Computed values

1. α-cristobalite SiO2(101) with 4.9 single silanols per nm², surface O atom (bonded to H and Si, and to Hf of the adsorbate; level with the adsorbate-free surface's top heavy atom) beside the adsorbed product of the step Hf-O-H* + ZnEt2 → Hf-O-ZnEt* + C2H6 (earlier: HfCl4 binds at O-H and loses Cl as HCl, then H2O replaces the grafted group's Cl with OH, releasing HCl (three times)), coverage 0.61 per nm²: r²SCAN+rVV10 (remark: the product may have lower forms) r(O-H) 0.97 Å, r(O-Si) 1.67 Å, d(O–Hf_ads) 2.34 Å